Simulation summary

With GGA-PBE, we obtain for the (11-20) surface plane of copper chromium disulfide in R3m, rhombohedral (7.0 Å thin film) a net magnetic moment μ of 0.75 μ_B/atom.

With r²SCAN, we obtain for the (110) surface plane of B2 TiCo (10.5 Å thin film) (remark: doubtful) a net magnetic moment μ of 0.22 μ_B/atom.